Computed values

| Compound | System | Theory | Remark | Result |
|---|---|---|---|---|
| vapor-phase SiF2 insertion into a bond of CrO2Cl2 producing CrO2(SiClF2)Cl | - | ωB97M-V//ωB97X-D3(BJ) | this method missed its lab check on activation energies | Δ‡H at 298 K (singlet PES, referenced to separated reactants) 16.4 kJ mol⁻¹ |
| CH3CH(CH3)OH* → CH3CH(CH3)O* + H* on Rh(111) already carrying 3.0 × 10¹⁴ CH2CHCH2/cm² | 1.01 nm² cell | rev-vdW-DF2 | - | d(O–H) at the transition state for the bond being cleaved 1.51 Å; imaginary frequency of the transition state (magnitude, rigid slab) 535 cm⁻¹; net QTAIM charge on the adsorbate in the transition state -0.33 e; ΔZPE‡ (forward) -0.20 eV |
| unsupported (-111) nanosheet comprising 6 cationic layers of m-HfO2 (P21/c) | with 2 H2O taken up on each face, doped with 1 La for Hf and 1 interstitial H per 44 Å² cell, dopants in the second cation layer | PBEsol on r2SCAN+rVV10 geometries | not checked against measurements; sensitive to the arrangement of H | ΔE_vac(doped) − ΔE_vac(undoped) with ΔE_vac taken as dopant-side face minus far face -0.25 eV |
| ScF3(100) (6-fold coordinated site) | reaction Sc* + 3 F* + 2 HBr(g) → Sc vacancy + ScFBr2(g) + 2 HF(g) at a top Sc atom (originally bonded to 6 F), 1.62 nm² cell | r2SCAN+rVV10 | this method missed its lab check on which materials etch; includes a rearrangement of the surface; the vacancy's form may be peculiar to r2SCAN+rVV10 | ΔE_overall per atom removed 4.73 eV |